First-principles data

monoclinic hafnium oxide in No. 14, tungsten-on-hafnium substitution next to an aluminum-on-hafnium substitution, minimum-energy configuration at every charge state
functional: r2SCAN meta-GGA
remark: not checked against measurements
defect relaxation volume for q = 0: -8.6 Å3

bixbyite In2O3 in Ia-3, Ga on In's site next to N on O's site, in its lowest form at each charge
functional: DD-r2SCAN
remark: not checked against measurements
V_rel (q = -1, E_F = VBM): -4.9 Å3
charge-state -1 relaxation volume, Fermi level pinned to the conduction band edge: -10.6 Å3
minimum dE_f/dε over defect orientations for biaxial tensile strain in the (001) plane, q = -1, E_F at the VBM: 54 meV/%
largest (most positive) strain derivative of the formation energy among defect orientations, (001) biaxial tension, charge state -1, Fermi level at the valence band maximum: 59 meV/%
strain derivative of the defect formation energy for uniaxial stress along [110] (tensile strain positive), charge state -1, E_F at the VBM, minimum over defect orientations: 8 meV/%
max. dE_f/dε over orientations (uniaxial stress ∥ [110], tensile ε > 0, q = -1, E_F = E_VBM): 30 meV/%

carbon (C) in No. 227, molybdenum on a lattice site, minimum-energy configuration at every charge state
functional: DD-r2SCAN
V_rel (q = +1, E_F = VBM): 14.1 Å3
charge-state +1 relaxation volume, Fermi level pinned to the conduction band edge: 15.0 Å3
minimum dE_f/dε over defect orientations for biaxial tensile strain in the (001) plane, q = +1, E_F at the VBM: -795 meV/%
largest (most positive) strain derivative of the formation energy among defect orientations, (001) biaxial tension, charge state +1, Fermi level at the valence band maximum: -623 meV/%
strain derivative of the defect formation energy for uniaxial stress along [110] (tensile strain positive), charge state +1, E_F at the VBM, minimum over defect orientations: -393 meV/%
max. dE_f/dε over orientations (uniaxial stress ∥ [110], tensile ε > 0, q = +1, E_F = E_VBM): -308 meV/%

TiAlN2 in I41/amd, interstitial Br, another low site, Br takes a site of N and pushes that atom out, Br next to 3 Al and 3 Ti and 11 N, host N displaced off the lattice sites, 0.10 Å from the nearest ideal N site
functional: r2SCAN meta-GGA
remark: rough, from a coarse k-mesh
V_rel: 26.8 Å3

monoclinic zirconia, yttrium-on-zirconium substitution next to a tantalum-on-zirconium substitution, minimum-energy configuration at every charge state
functional: r2SCAN meta-GGA
remark: not checked against measurements
defect relaxation volume for q = 0: 2.1 Å3
slope of the defect formation energy versus biaxial strain in the (001) plane (tensile positive) for charge state 0: -28 meV/%
strain derivative of the defect formation energy under uniaxial tension along [100], charge state 0: -12 meV/%

rhombohedral lanthanum aluminate in No. 167, carbon interstitial defect, most stable configuration on the diffusion path
functional: HSE06 hybrid DFT
remark: rough, as the host's stress is far from linear; a rival form or path lies close; not checked against measurements
V_rel (q = -2, E_F = VBM): 19.2 Å3
charge-state -2 relaxation volume, Fermi level pinned to the conduction band edge: 22.1 Å3

alpha-quartz silica in No. 154, zirconium-on-silicon substitution next to a zirconium-on-silicon substitution, minimum-energy configuration at every charge state
functional: r2SCAN meta-GGA
remark: depends on the cell's size; not checked against measurements
V_rel (q = +1, E_F = VBM): 19.2 Å3
charge-state +1 relaxation volume, Fermi level pinned to the conduction band edge: 34.1 Å3

zinc-blende GaAs in F-43m, Ir on Ga's site, in its lowest form at each charge
functional: HSE06 hybrid DFT
remark: the spin is unsure
defect relaxation volume for q = 0: -2.6 Å3
(dE_f/dε_∥)_min over orientations, (001) biaxial strain, tension positive, q = 0: -55 meV/%
upper bound over defect orientations of the formation energy change per unit tensile biaxial strain in the (001) plane, defect charge 0: 48 meV/%
rate of change of the formation energy with uniaxial-stress tensile strain along [110], q = 0, lowest value over orientations: -27 meV/%
rate of change of the formation energy with uniaxial-stress tensile strain along [110], q = 0, highest value over orientations: 23 meV/%

cassiterite (tin dioxide), antimony-on-tin substitution next to a gallium-on-tin substitution, minimum-energy configuration at every charge state
functional: DD-r2SCAN
remark: not checked against measurements
V_rel (q = +1, E_F = VBM): -6.1 Å3
charge-state +1 relaxation volume, Fermi level pinned to the conduction band edge: 2.5 Å3

θ-TaN in P-6m2, As on N's site next to a vacancy of N, in the lowest form on its migration path
functional: GGA-PBEsol
remark: a rival form or path lies close; a doubtful electronic state; not checked against measurements
V_rel: 13.4 Å3

HfZrO4 in Pc, La on Hf's site next to Ta on Hf's site, an ordered alloy, in its lowest form at each charge
functional: r2SCAN meta-GGA
remark: not checked against measurements
defect relaxation volume for q = 0: 11.1 Å3
slope of the defect formation energy versus biaxial strain in the (001) plane (tensile positive) for charge state 0: -207 meV/%
strain derivative of the defect formation energy under uniaxial tension along [100], charge state 0: -62 meV/%

magnesium oxide (MgO) in No. 225, oxygen vacancy next to a titanium-on-magnesium substitution, minimum-energy configuration at every charge state
functional: DD-r2SCAN
remark: not checked against measurements
V_rel (q = +1, E_F = VBM): 3.5 Å3
charge-state +1 relaxation volume, Fermi level pinned to the conduction band edge: 13.9 Å3

wurtzite GaN in P63mc, Fe on Ga's site next to Mg on Ga's site, in its lowest form at each charge
functional: HSE06 hybrid DFT
remark: not checked against measurements
defect relaxation volume for q = 0: 2.9 Å3
slope of the defect formation energy versus biaxial strain in the (001) plane (tensile positive) for charge state 0: -92 meV/%
rate of change of the formation energy with uniaxial-stress tensile strain along [100], q = 0, lowest value over orientations: -47 meV/%
rate of change of the formation energy with uniaxial-stress tensile strain along [100], q = 0, highest value over orientations: -23 meV/%

TiSi2 in Cmcm, interstitial N, most stable site, N next to 3 Si and 2 Ti
functional: r2SCAN meta-GGA
remark: rough, from a coarse k-mesh
V_rel: 9.4 Å3

3C-SiC in F-43m, O on C's site next to a vacancy of Si, in its lowest form at each charge
functional: DD-r2SCAN
remark: not checked against measurements
V_rel (q = +1, E_F = VBM): 0.2 Å3
charge-state +1 relaxation volume, Fermi level pinned to the conduction band edge: -0.1 Å3
minimum dE_f/dε over defect orientations for biaxial tensile strain in the (001) plane, q = +1, E_F at the VBM: -18 meV/%
largest (most positive) strain derivative of the formation energy among defect orientations, (001) biaxial tension, charge state +1, Fermi level at the valence band maximum: 3 meV/%
strain derivative of the defect formation energy for uniaxial stress along [110] (tensile strain positive), charge state +1, E_F at the VBM, minimum over defect orientations: -35 meV/%
max. dE_f/dε over orientations (uniaxial stress ∥ [110], tensile ε > 0, q = +1, E_F = E_VBM): 39 meV/%

beta-gallium oxide in No. 12, calcium-on-gallium substitution next to a carbon-on-oxygen substitution, minimum-energy configuration at every charge state
functional: DD-r2SCAN
remark: not checked against measurements
defect relaxation volume for q = 0: 13.6 Å3

zircon-type hafnium silicate, phosphorus-on-silicon substitution next to a phosphorus-on-silicon substitution, minimum-energy configuration at every charge state
functional: r2SCAN meta-GGA
remark: not checked against measurements
defect relaxation volume for q = 0: 2.6 Å3
slope of the defect formation energy versus biaxial strain in the (001) plane (tensile positive) for charge state 0: -15 meV/%
rate of change of the formation energy with uniaxial-stress tensile strain along [100], q = 0, lowest value over orientations: -10 meV/%
rate of change of the formation energy with uniaxial-stress tensile strain along [100], q = 0, highest value over orientations: -4 meV/%

body-centered cubic niobium, monovacancy next to titanium on a lattice site, most stable configuration on the diffusion path
functional: GGA-PBEsol
remark: a rival form or path lies close; this method missed its lab check
V_rel: -8.7 Å3

cubic zinc sulfide, chromium-on-zinc substitution, minimum-energy configuration at every charge state
functional: r2SCAN meta-GGA
remark: not checked against measurements
V_rel (q = -1, E_F = VBM): 3.0 Å3
charge-state -1 relaxation volume, Fermi level pinned to the conduction band edge: -6.3 Å3
dΔE_f/dε for (001) in-plane biaxial strain (positive in tension), q = -1, ε_F = 0 at the VBM: -12 meV/%
strain coefficient of the formation energy for uniaxial stress along [110], tension positive, charge state q = -1, E_F = VBM: -6 meV/%

boron nitride (BN) in No. 216, magnesium-on-boron substitution next to a magnesium-on-boron substitution, minimum-energy configuration at every charge state
functional: HSE06 hybrid DFT
remark: not checked against measurements
V_rel (q = -1, E_F = VBM): 20.1 Å3
charge-state -1 relaxation volume, Fermi level pinned to the conduction band edge: 19.6 Å3
minimum dE_f/dε over defect orientations for biaxial tensile strain in the (001) plane, q = -1, E_F at the VBM: -836 meV/%
largest (most positive) strain derivative of the formation energy among defect orientations, (001) biaxial tension, charge state -1, Fermi level at the valence band maximum: -702 meV/%
strain derivative of the defect formation energy for uniaxial stress along [110] (tensile strain positive), charge state -1, E_F at the VBM, minimum over defect orientations: -461 meV/%
max. dE_f/dε over orientations (uniaxial stress ∥ [110], tensile ε > 0, q = -1, E_F = E_VBM): -247 meV/%

alpha-germanium, cadmium on a lattice site, minimum-energy configuration at every charge state
functional: r2SCAN meta-GGA
V_rel (q = -2, E_F = VBM): 12.5 Å3
charge-state -2 relaxation volume, Fermi level pinned to the conduction band edge: -2.4 Å3
dΔE_f/dε for (001) in-plane biaxial strain (positive in tension), q = -2, ε_F = 0 at the VBM: -73 meV/%
strain coefficient of the formation energy for uniaxial stress along [110], tension positive, charge state q = -2, E_F = VBM: -36 meV/%

calcium fluoride (CaF2) in No. 225, boron interstitial defect, most stable configuration on the diffusion path
functional: r2SCAN meta-GGA
remark: a rival form or path lies close; not checked against measurements
V_rel (q = -1, E_F = VBM): 22.7 Å3
charge-state -1 relaxation volume, Fermi level pinned to the conduction band edge: 12.0 Å3

cubic Y2O3 in Ia-3, Sb on Y's site, in its lowest form at each charge
functional: DD-r2SCAN
remark: not checked against measurements
V_rel (q = +2, E_F = VBM): -9.8 Å3
charge-state +2 relaxation volume, Fermi level pinned to the conduction band edge: -0.5 Å3
dΔE_f/dε for (001) in-plane biaxial strain (positive in tension), q = +2, ε_F = 0 at the VBM: 96 meV/%
strain derivative of the defect formation energy for uniaxial stress along [110] (tensile strain positive), charge state +2, E_F at the VBM, minimum over defect orientations: 27 meV/%
max. dE_f/dε over orientations (uniaxial stress ∥ [110], tensile ε > 0, q = +2, E_F = E_VBM): 50 meV/%

α-alumina, chlorine-on-oxygen substitution next to a chlorine-on-oxygen substitution, minimum-energy configuration at every charge state
functional: HSE06 hybrid DFT
remark: not checked against measurements
defect relaxation volume for q = 0: 31.9 Å3
slope of the defect formation energy versus biaxial strain in the (001) plane (tensile positive) for charge state 0: -890 meV/%
rate of change of the formation energy with uniaxial-stress tensile strain along [100], q = 0, lowest value over orientations: -336 meV/%
rate of change of the formation energy with uniaxial-stress tensile strain along [100], q = 0, highest value over orientations: -288 meV/%

β-silicon nitride, silicon on the nitrogen site next to a magnesium-on-silicon substitution, minimum-energy configuration at every charge state
functional: r2SCAN meta-GGA
remark: not checked against measurements
defect relaxation volume for q = 0: 7.2 Å3

zinc blende gallium phosphide, oxygen-on-phosphorus substitution next to a magnesium-on-gallium substitution, minimum-energy configuration at every charge state
functional: r2SCAN meta-GGA
remark: not checked against measurements
defect relaxation volume for q = 0: -12.8 Å3
slope of the defect formation energy versus biaxial strain in the (001) plane (tensile positive) for charge state 0: 80 meV/%
rate of change of the formation energy with uniaxial-stress tensile strain along [110], q = 0, lowest value over orientations: 34 meV/%
rate of change of the formation energy with uniaxial-stress tensile strain along [110], q = 0, highest value over orientations: 45 meV/%

wurtzite beryllium oxide, fluorine interstitial defect, most stable configuration on the diffusion path
functional: GGA-PBEsol
remark: a rival form or path lies close; not checked against measurements
V_rel (q = +1, E_F = VBM): 12.7 Å3
charge-state +1 relaxation volume, Fermi level pinned to the conduction band edge: 20.4 Å3

zinc blende gallium antimonide, hydrogen interstitial defect next to the antimony vacancy, minimum-energy configuration at every charge state
functional: r2SCAN meta-GGA
remark: not checked against measurements
V_rel (q = +2, E_F = VBM): 17.0 Å3
charge-state +2 relaxation volume, Fermi level pinned to the conduction band edge: 62.3 Å3
dΔE_f/dε for (001) in-plane biaxial strain (positive in tension), q = +2, ε_F = 0 at the VBM: -65 meV/%
strain derivative of the defect formation energy for uniaxial stress along [110] (tensile strain positive), charge state +2, E_F at the VBM, minimum over defect orientations: -35 meV/%
max. dE_f/dε over orientations (uniaxial stress ∥ [110], tensile ε > 0, q = +2, E_F = E_VBM): -29 meV/%

silicon-I, chlorine interstitial defect next to sulfur on a lattice site, minimum-energy configuration at every charge state
functional: DD-r2SCAN
defect relaxation volume for q = 0: 21.2 Å3
(dE_f/dε_∥)_min over orientations, (001) biaxial strain, tension positive, q = 0: -220 meV/%
upper bound over defect orientations of the formation energy change per unit tensile biaxial strain in the (001) plane, defect charge 0: -58 meV/%
rate of change of the formation energy with uniaxial-stress tensile strain along [110], q = 0, lowest value over orientations: -163 meV/%
rate of change of the formation energy with uniaxial-stress tensile strain along [110], q = 0, highest value over orientations: 30 meV/%

cubic boron arsenide, phosphorus interstitial defect, most stable configuration on the diffusion path
functional: r2SCAN meta-GGA
remark: a rival form or path lies close; not checked against measurements
V_rel (q = +1, E_F = VBM): 27.3 Å3
charge-state +1 relaxation volume, Fermi level pinned to the conduction band edge: 26.2 Å3

wurtzite AlN in P63mc, Ca on Al's site next to Zn on Al's site, in its lowest form at each charge
functional: DD-r2SCAN
remark: the spin is unsure; not checked against measurements
V_rel (q = +1, E_F = VBM): 15.9 Å3
charge-state +1 relaxation volume, Fermi level pinned to the conduction band edge: 22.9 Å3
dΔE_f/dε for (001) in-plane biaxial strain (positive in tension), q = +1, ε_F = 0 at the VBM: -295 meV/%
strain derivative of the defect formation energy for uniaxial stress along [100] (tensile strain positive), charge state +1, E_F at the VBM, minimum over defect orientations: -105 meV/%
max. dE_f/dε over orientations (uniaxial stress ∥ [100], tensile ε > 0, q = +1, E_F = E_VBM): -104 meV/%

sinoite (disilicon dinitride oxide), silver interstitial defect, most stable configuration on the diffusion path
functional: HSE06 hybrid DFT
remark: not checked against measurements
defect relaxation volume for q = 0: 9.9 Å3